DFT-r2SCAN run on Sr atom dissolved interstitially in amorphous AlN, charge state q = +2, arithmetic mean over cells (remark: a learned potential made the glass) finished: Sr Bader charge, initial configuration of migration = 1.49 e, total magnetic moment in the initial state of migration = 0.0 μ_B, closest-atom distance from Sr at the starting site for migration = 2.55 Å, host strain energy at the start of the migration path = 2.81 eV